Simulation summary

r2SCAN meta-GGA predicts that Al6Os4SiZn (space group #1) has a ρ of 10.32 g/cm3 and a cohesive energy per atom of 5.53 eV/atom.

r2SCAN+rVV10 predicts that Sc3Te4 (space group #65) has a ρ of 5.45 g/cm3, a signed distance to the hull of all other phases (positive above) of 19 meV/atom, a cohesive energy per atom of 4.67 eV/atom and a Fermi-level density of states of 0.34 per eV per atom.

r2SCAN+rVV10 gives Sn4TeSe7 (space group R3m) a ρ of 5.79 g/cm3, a signed distance to the hull of all other phases (positive above) of 23 meV/atom and a cohesive energy per atom of 3.30 eV/atom.

r2SCAN meta-GGA predicts that Ag7Ga6Te13 (space group #5) has a ρ of 5.89 g/cm3, a signed distance to the hull of all other phases (positive above) of 12 meV/atom, a cohesive energy per atom of 2.87 eV/atom and a Fermi-level density of states of 0.23 per eV per atom.

r2SCAN meta-GGA gives AuInO2 (space group #194) a ρ of 9.68 g/cm3, a signed distance to the hull of all other phases (positive above) of 26 meV/atom and a cohesive energy per atom of 4.05 eV/atom.

r2SCAN meta-GGA gives LiMnO6Ta2 (space group #146) a ρ of 7.79 g/cm3, a signed distance to the hull of all other phases (positive above) of 98 meV/atom, a cohesive energy per atom of 6.45 eV/atom and a Fermi-level density of states of 0.22 per eV per atom.

r2SCAN meta-GGA predicts that SrPrAlO4 (space group I4mm) has a ρ of 6.07 g/cm3.

r2SCAN meta-GGA gives ZnBe2Te3 (space group Cc) a ρ of 5.27 g/cm3, a signed distance to the hull of all other phases (positive above) of 10 meV/atom and a cohesive energy per atom of 3.14 eV/atom.